tetragonal CaCrO4 (calcium chromate(VI)) [No. 141]; r2SCAN; mass per unit volume: 3.17 g/cm3; ΔE vs. competing phases: -173 meV/atom; E_coh: 5.35 eV atom⁻¹ [experimental value: density = 3.12 g/cm³]
rhombohedral LuTlSe2 [No. 166]; r2SCAN+rVV10; mass per unit volume: 8.14 g/cm3; ΔE vs. competing phases: -72 meV/atom; E_coh: 4.63 eV atom⁻¹
BaHgTl [P63/mmc]; r2SCAN; mass per unit volume: 9.04 g/cm3; ΔE vs. competing phases: -1 meV/atom; E_coh: 2.08 eV atom⁻¹; total density of states (TDOS) at E_F: 0.23 per eV per atom
LaCoGe3 [I4mm]; r2SCAN; mass per unit volume: 7.43 g/cm3; ΔE vs. competing phases: -52 meV/atom; E_coh: 4.63 eV atom⁻¹; total density of states (TDOS) at E_F: 0.35 per eV per atom
monoclinic Sn2P2S6 (tin hypothiodiphosphate) [No. 14]; r2SCAN+rVV10; mass per unit volume: 3.56 g/cm3; ΔE vs. competing phases: -23 meV/atom; E_coh: 3.67 eV atom⁻¹ [experimental value: Sn2P2S6 (Pc): density = 3.54 g/cm³ (298 K)]
Nb2CuC [P63/mmc]; r2SCAN+rVV10; mass per unit volume: 7.84 g/cm3; ΔE vs. competing phases: 207 meV/atom; E_coh: 6.59 eV atom⁻¹; total density of states (TDOS) at E_F: 0.64 per eV per atom
Gd2Mg3Au5 [R-3m]; PBE; mass per unit volume: 10.86 g/cm3; ΔE vs. competing phases: 13 meV/atom; E_coh: 3.43 eV atom⁻¹; total density of states (TDOS) at E_F: 0.55 per eV per atom
orthorhombic Zr2YbO5 [No. 63]; r2SCAN; mass per unit volume: 6.11 g/cm3; ΔE vs. competing phases: 33 meV/atom; E_coh: 7.05 eV atom⁻¹
rhombohedral TlRuS2O8 [No. 148]; r2SCAN; mass per unit volume: 4.96 g/cm3; ΔE vs. competing phases: -31 meV/atom; E_coh: 4.39 eV atom⁻¹
monoclinic Nb2SiTe4 [No. 14]; PBE; mass per unit volume: 5.93 g/cm3; ΔE vs. competing phases: -32 meV/atom; E_coh: 4.53 eV atom⁻¹
cubic MoRb2Cl6 [No. 225]; PBE; mass per unit volume: 2.95 g/cm3; ΔE vs. competing phases: -64 meV/atom; E_coh: 3.30 eV atom⁻¹; total density of states (TDOS) at E_F: 0.95 per eV per atom
orthorhombic Mn2Li4P3 [No. 44]; r2SCAN; mass per unit volume: 2.63 g/cm3; ΔE vs. competing phases: 64 meV/atom; E_coh: 3.24 eV atom⁻¹; total density of states (TDOS) at E_F: 0.31 per eV per atom
tetragonal P2SeS2 [No. 96]; r2SCAN; mass per unit volume: 2.25 g/cm3; ΔE vs. competing phases: 57 meV/atom; E_coh: 3.16 eV atom⁻¹
HfRh2B2 [Cc]; r2SCAN; mass per unit volume: 11.47 g/cm3; E_coh: 6.74 eV atom⁻¹; total density of states (TDOS) at E_F: 0.02 per eV per atom
orthorhombic HfBiGdO2 [No. 63]; r2SCAN; mass per unit volume: 10.64 g/cm3; ΔE vs. competing phases: 113 meV/atom; E_coh: 6.27 eV atom⁻¹; total density of states (TDOS) at E_F: 0.25 per eV per atom
monoclinic double perovskite NbInSr2O6; r2SCAN; mass per unit volume: 5.92 g/cm3; ΔE vs. competing phases: -33 meV/atom; E_coh: 5.85 eV atom⁻¹